DFT results

Q: What does r²SCAN-D4//ωB97X-D3(BJ) give for gaseous CoI⁺ (quartet, cation of: cobalt monoiodide) (remark: the doublet is spin-contaminated, so the true gap may differ much; an electronic state is unsure)?
A: The electronic energy of the doublet relative to the quartet is 0.59 eV.